Relaxed structures from a DFT study of atomic H adsorbed on Ni-terminated δ-Ni2Si(100) (axes b < a < c) precovered with 6.7 I per nm²

They can include metastable forms and reference structures, such as a clean host or a free molecule. Learned potentials proposed many of the starting structures, and made any amorphous part.

A slab (HI7Ni48Si24), relaxed in rev-vdW-DF2 with the first 32 atoms held:
80
Lattice="10.2355 0 0 -0.551 10.2207 0 0 0 22.5" pbc="T T F"
Ni 0.311 1.679 6
Ni 7.85 4.234 6
Ni 5.154 6.789 6
Ni 2.457 9.344 6
Ni 4.737 0.949 6.646
Ni 2.041 3.504 6.646
Ni 9.58 6.059 6.646
Ni 6.883 8.614 6.646
Si 9.008 0.055 6.872
Si 6.311 2.61 6.872
Si 3.615 5.165 6.872
Si 0.918 7.72 6.872
Si 2.542 1.332 7.232
Si -0.155 3.887 7.232
Si 7.384 6.443 7.232
Si 4.687 8.998 7.232
Ni 8.507 2.226 7.459
Ni 5.81 4.782 7.459
Ni 3.114 7.337 7.459
Ni 0.417 9.892 7.459
Ni 6.777 0.401 8.104
Ni 4.081 2.956 8.104
Ni 1.384 5.511 8.104
Ni 8.923 8.067 8.104
Ni 0.762 2.154 8.508
Ni 8.3 4.709 8.508
Ni 5.604 7.264 8.508
Ni 2.907 9.819 8.508
Ni 9.268 0.329 9.154
Ni 6.571 2.884 9.154
Ni 3.874 5.439 9.154
Ni 1.178 7.994 9.154
Si 4.992 1.215 9.338
Si 2.293 3.772 9.338
Si 9.833 6.331 9.354
Si 7.141 8.882 9.353
Si 8.731 2.478 9.771
Si 6.046 5.03 9.774
Si 3.353 7.574 9.771
Si 0.653 10.141 9.762
Ni 2.784 1.588 9.931
Ni 0.086 4.15 9.918
Ni 7.628 6.699 9.933
Ni 4.937 9.253 9.918
Ni 7.209 0.841 10.601
Ni 4.508 3.407 10.603
Ni 1.8 5.966 10.601
Ni 9.348 8.515 10.597
Ni 0.353 1.77 10.966
Ni 7.908 4.299 11.005
Ni 5.215 6.85 11.005
Ni 2.546 9.391 10.966
Ni 4.731 0.931 11.598
Ni 2.024 3.497 11.598
Ni 9.565 6.047 11.62
Ni 6.872 8.598 11.62
Si 8.992 0.021 12.017
Si 6.286 2.583 11.989
Si 3.589 5.138 11.989
Si 0.885 7.703 12.017
Si 2.523 1.313 12.237
Ni 0.42 9.896 12.199
Ni 8.481 2.192 12.279
Si -0.173 3.869 12.254
Ni 5.78 4.75 12.292
Si 7.375 6.433 12.275
Ni 3.081 7.309 12.279
Si 4.67 8.978 12.254
Ni 6.737 0.37 13.058
Ni 4.013 2.886 13.052
Ni 1.356 5.469 13.058
Ni 8.923 8.067 13.055
H 1.689 0.433 13.431
I 9.233 2.719 14.635
I 6.41 5.412 14.645
I 3.567 8.086 14.636
I 5.265 1.53 14.831
I 2.594 4.063 14.832
I -0.061 6.692 14.833
I 7.483 9.242 14.834

A slab (HI7Ni48Si24), relaxed in rev-vdW-DF2 with the first 32 atoms held:
80
Lattice="10.2355 0 0 -0.551 10.2207 0 0 0 22.5" pbc="T T F"
Ni 0.311 1.679 6
Ni 7.85 4.234 6
Ni 5.154 6.789 6
Ni 2.457 9.344 6
Ni 4.737 0.949 6.646
Ni 2.041 3.504 6.646
Ni 9.58 6.059 6.646
Ni 6.883 8.614 6.646
Si 9.008 0.055 6.872
Si 6.311 2.61 6.872
Si 3.615 5.165 6.872
Si 0.918 7.72 6.872
Si 2.542 1.332 7.232
Si -0.155 3.887 7.232
Si 7.384 6.443 7.232
Si 4.687 8.998 7.232
Ni 8.507 2.226 7.459
Ni 5.81 4.782 7.459
Ni 3.114 7.337 7.459
Ni 0.417 9.892 7.459
Ni 6.777 0.401 8.104
Ni 4.081 2.956 8.104
Ni 1.384 5.511 8.104
Ni 8.923 8.067 8.104
Ni 0.762 2.154 8.508
Ni 8.3 4.709 8.508
Ni 5.604 7.264 8.508
Ni 2.907 9.819 8.508
Ni 9.268 0.329 9.154
Ni 6.571 2.884 9.154
Ni 3.874 5.439 9.154
Ni 1.178 7.994 9.154
Si 4.989 1.221 9.325
Si 2.291 3.768 9.35
Si 9.83 6.323 9.35
Si 7.141 8.881 9.325
Si 8.74 2.472 9.776
Si 6.055 5.03 9.77
Si 3.356 7.593 9.753
Si 0.652 10.15 9.77
Ni 2.788 1.592 9.928
Ni 0.081 4.137 9.936
Ni 7.63 6.702 9.928
Ni 4.939 9.264 9.899
Ni 7.201 0.848 10.601
Ni 4.51 3.41 10.591
Ni 1.795 5.945 10.559
Ni 9.353 8.519 10.591
Ni 0.383 1.753 11.004
Ni 7.921 4.31 11.004
Ni 5.21 6.846 11.005
Ni 2.511 9.404 11.005
Ni 4.723 0.948 11.577
Ni 2.03 3.519 11.625
Ni 9.595 6.049 11.625
Ni 6.883 8.6 11.577
Si 3.609 5.157 11.943
Si 0.91 7.714 11.944
Si 8.983 0.03 11.979
Si 6.288 2.583 11.979
Ni 3.106 7.329 12.243
Si 4.66 8.968 12.192
Si 2.517 1.331 12.258
Ni 8.486 2.205 12.267
Si -0.138 3.906 12.295
Ni 5.789 4.753 12.279
Si 7.383 6.418 12.258
Ni 0.39 9.87 12.28
Ni 6.702 0.321 13.044
Ni 4.044 2.922 13.051
Ni 1.459 5.591 13.106
Ni 8.89 8.028 13.051
H 2.566 6.752 13.616
I 1.706 0.115 14.642
I 9.12 2.871 14.616
I 6.214 5.54 14.642
I 5.293 1.509 14.808
I 7.412 9.198 14.808
I 2.596 4.035 14.871
I -0.156 6.642 14.871

A slab (I7Ni48Si24), relaxed in rev-vdW-DF2 with the first 32 atoms held:
79
Lattice="10.2355 0 0 -0.551 10.2207 0 0 0 22.5" pbc="T T F"
Ni 0.311 1.679 6
Ni 7.85 4.234 6
Ni 5.154 6.789 6
Ni 2.457 9.344 6
Ni 4.737 0.949 6.646
Ni 2.041 3.504 6.646
Ni 9.58 6.059 6.646
Ni 6.883 8.614 6.646
Si 9.008 0.055 6.872
Si 6.311 2.61 6.872
Si 3.615 5.165 6.872
Si 0.918 7.72 6.872
Si 2.542 1.332 7.232
Si -0.155 3.887 7.232
Si 7.384 6.443 7.232
Si 4.687 8.998 7.232
Ni 8.507 2.226 7.459
Ni 5.81 4.782 7.459
Ni 3.114 7.337 7.459
Ni 0.417 9.892 7.459
Ni 6.777 0.401 8.104
Ni 4.081 2.956 8.104
Ni 1.384 5.511 8.104
Ni 8.923 8.067 8.104
Ni 0.762 2.154 8.508
Ni 8.3 4.709 8.508
Ni 5.604 7.264 8.508
Ni 2.907 9.819 8.508
Ni 9.268 0.329 9.154
Ni 6.571 2.884 9.154
Ni 3.874 5.439 9.154
Ni 1.178 7.994 9.154
Si 4.988 1.222 9.324
Si 2.292 3.771 9.345
Si 9.833 6.324 9.344
Si 7.143 8.879 9.324
Si 8.737 2.47 9.774
Si 6.047 5.028 9.771
Si 3.35 7.586 9.763
Si 0.65 10.142 9.771
Ni 2.784 1.591 9.923
Ni 0.079 4.135 9.928
Ni 7.629 6.698 9.923
Ni 4.936 9.26 9.897
Ni 7.199 0.847 10.604
Ni 4.496 3.422 10.595
Ni 1.786 5.936 10.568
Ni 9.366 8.506 10.595
Ni 0.368 1.741 11.002
Ni 7.909 4.294 11.002
Ni 5.233 6.847 11.009
Ni 2.51 9.427 11.009
Ni 4.729 0.955 11.576
Ni 2.021 3.491 11.611
Ni 9.568 6.039 11.611
Ni 6.889 8.606 11.576
Si 8.987 0.026 11.981
Si 6.284 2.588 11.981
Si 3.584 5.148 11.995
Si 0.902 7.689 11.996
Ni 3.11 7.333 12.171
Si 4.664 8.972 12.183
Si 2.52 1.322 12.258
Ni 8.474 2.192 12.285
Si -0.166 3.877 12.269
Ni 5.781 4.755 12.282
Si 7.374 6.421 12.258
Ni 0.392 9.862 12.282
Ni 6.697 0.316 13.049
Ni 4.051 2.916 13.047
Ni 1.393 5.521 13.029
Ni 8.883 8.034 13.048
I 1.691 0.182 14.644
I 9.114 2.865 14.632
I 6.282 5.529 14.644
I 5.285 1.511 14.818
I 2.647 4.159 14.819
I -0.035 6.699 14.82
I 7.414 9.191 14.818
